First-principles data

r²SCAN+rVV10 gives the reaction O-AlMe(OiPr)* + H → O-Al(OiPr)* + CH4 (ligand's removal by a hydrogen atom; following O-H* + AlMe2(OiPr) → O-AlMe(OiPr)* + CH4; the grafted Al is bonded to one O and one OH of the surface) on α-cristobalite SiO2(101) with 4.9 single Si-OH groups per nm² (surface supercell of 1.63 nm²) a d(H–C) at the TS (bond formed) of 1.49 angstrom, a TS bond length of the Al–C bond that is cleaved of 2.20 angstrom and a lower limit of the transition-state imaginary frequency of 1031 1/cm.